First-principles data

1. TiAl3-type VPt3: optPBE-vdW density of states within about 0.2 eV of the Fermi level 0.949 states/eV per atom, mean Fermi velocity 3.050 10⁵ m/s, spin polarisation near the Fermi level 33.52 %, largest spin moment on one atom 0.738 μB; vs measured: VPt3 (phase not stated): ordered moment 1 μB (for V, 1.7 K, atomically ordered)
2. Hf2TiSiO8 (space group P2/m), at 9 GPa: HSE06+BSE binding energy of the lowest direct exciton 0.539 eV, refractive index at 589 nm with excitons 2.198
3. Rb2LiCrH6 (space group P-3m1): PBEsol+DMFT computed band gap 3.3 eV
4. GeRhF6 (space group R-3): RPA@r²SCAN energy of formation -2.0 eV/atom